## RaIn4S7 (space group Pc, No. 7)
HSE06 results
computed band gap: 2.7 eV